DFT results

rhombohedral Ca4S3F2 (R-3m), Na dopant on a Ca site by r2SCAN, against HSE06's band edges => donor level below the CBM 3.93 eV, dopant acceptor ionisation energy (E_a − E_v) 0.58 eV, ionization energy of the deepest defect level, measured from the nearer band edge 0.58 eV